α-cristobalite SiO₂(101) surface with 4.9 single silanol groups per nm², band of the antisymmetric Hf-Cl stretch of Cl bonded to Hf (mixed with the torsion of OH bonded to Si; one mode per cell) at the reacting site before the step O-HfCl3* + H → O-HfCl2* + HCl (earlier: HfCl4 binds at O-H and loses Cl as HCl), 1.6 nm² surface cell / rev-vdW-DF2 (remark: not checked against measurements; less sure, as it couples to atoms that were held) / infrared intensity (per cell, field normal to the surface): 2.9 km/mol
Si(111), with one CH3 on each top Si atom, band of the symmetric C-H stretch of CH3 bonded to Si (9 modes per cell), 1.2 nm² cell / r2SCAN+rVV10 (remark: not checked against measurements) / infrared intensity (per cell, field normal to the surface): 29 km/mol
Ru(0001) + 1/4 ML O (hcp hollows, 2×2), band of the C-C stretch of CH bonded to two C and Pt (mixed with the bend of CH bonded to two C and Pt; C-C stretch of CH3 bonded to C; the highest in wavenumber of 3 such; one mode per cell) at the reacting site after the step Pt(MeCp)Me3 → Pt(MeCp)Me2* + Me*, 1.0 nm² surface cell / r2SCAN+rVV10 (remark: not checked against measurements; the product may have lower forms) / infrared intensity (per cell, field normal to the surface): 12 km/mol
amorphous InGaZnO₄ surface with 6.9 OH groups per nm², band of the antisymmetric C-H stretch of CH3 bonded to C (6 modes per cell) at the reacting site before the step O-H* + O-SiH2(NHtBu)* → (O)2SiH2* + tBuNH2 (earlier: SiH2(NHtBu)2 binds at O-H and loses NHtBu as tBuNH2), 1.2 nm² surface cell / DFT (PBEsol) (remark: not checked against measurements; one small patch, and a learned potential made the glass; rough, from few k-points) / infrared intensity (per cell, summed over both in-plane directions): 61 km/mol
Si₀.₅Ge₀.₅(100)-(2×1):H (one H bonded to each dimer atom), band of the umbrella of CH3 bonded to N (3 modes per cell) at the reacting site after the step Si-H* + Hf(NEtMe)4 → Si-Hf(NEtMe)3* + HNEtMe, 1.2 nm² surface cell / DFT (PBEsol) (remark: not checked against measurements; one random arrangement of the alloy; the product may have lower forms; rough, from few k-points) / infrared intensity (per cell, summed over both in-plane directions): 52 km/mol
β-Si₃N₄(0001) surface terminated with 6.0 NH₂ and 6.0 NH per nm², band of the symmetric N-H stretch of NH2 bonded to Hf (one mode per cell) at the reacting site before the step N-HfCl2(NH2)* + NH3 → N-HfCl(NH2)2* + HCl (earlier: HfCl4 binds at N-H and loses Cl as HCl, then NH3 replaces the grafted group's Cl with NH2, releasing HCl), 1.5 nm² surface cell / DFT (PBEsol) (remark: not checked against measurements; rough, from few k-points) / infrared intensity (per cell, summed over both in-plane directions): 1.4 km/mol
H–Ge(100)(2×1) with one Ge–H bond per dimer atom, band of the scissor of CH2 bonded to C and N (mixed with the antisymmetric deformation of CH3 bonded to C; 3 modes per cell) at the reacting site after the step Ge-H* + Hf(NEtMe)4 → Ge-Hf(NEtMe)3* + HNEtMe, 1.3 nm² surface cell / r2SCAN+rVV10 (remark: not checked against measurements; the product may have lower forms) / infrared intensity (per cell, field normal to the surface): 0.9 km/mol
Ag(111) with no preadsorbed species, band of the rock of CH3 bonded to N (the 2nd highest in wavenumber of 3 such; 2 modes per cell) at the reacting site after the step SiMe3(NMe2) → SiMe3* + NMe2*, 1.2 nm² surface cell / r2SCAN+rVV10 (remark: not checked against measurements; the product may have lower forms) / infrared intensity (per cell, field normal to the surface): 0.1 km/mol
amorphous HfO2 with 6.7 OH per nm², band of the Hf-O stretch of OH bonded to two Hf (one mode per cell) at the reacting site after the step O-H* + MoO2Cl2 → O-MoO2Cl* + HCl, 1.2 nm² cell / rev-vdW-DF2 (remark: not checked against measurements; one small patch, and a learned potential made the glass; the product may have lower forms; less sure, as it couples to atoms that were held) / infrared intensity (per cell, field normal to the surface): 11 km/mol
hydroxylated α-Al2O3(0001), with 15.3 bridging OH per nm², band of the Al-O stretch of OH bonded to two Al (mixed with the bend of OH bonded to two Al; the lower in wavenumber of 2 such; one mode per cell) at the reacting site after the step O-H* + Hf(MeCp)2Me(OMe) → O-Hf(MeCp)2(OMe)* + CH4, 1.4 nm² cell / DFT (PBEsol) (remark: not checked against measurements; the product may have lower forms; less sure, as it couples to atoms that were held; rough, from few k-points) / infrared intensity (per cell, summed over both in-plane directions): 170 km/mol
bare Mo(110), band of the up-and-down vibration of H bonded to three Mo (mixed with the in-plane vibration of H bonded to three Mo; 2 modes per cell) at the reacting site after the step H2 → H* + H* (H2 dissociates at a bond to H), 1.1 nm² cell / DFT (PBEsol) (remark: not checked against measurements; the product may have lower forms) / infrared intensity (per cell, field normal to the surface): 0.7 km/mol
Ir(111) with no preadsorbed species, band of the antisymmetric Ru-C stretch of CH bonded to two C and Ru (mixed with the skeletal bend at CH bonded to two C and Ru; 2 modes per cell) at the reacting site after the step RuCp2 → Ru(C5H5)* + C5H5*, 1.0 nm² surface cell / rev-vdW-DF2 (remark: not checked against measurements; the product may have lower forms) / infrared intensity (per cell, field normal to the surface): 0.0 km/mol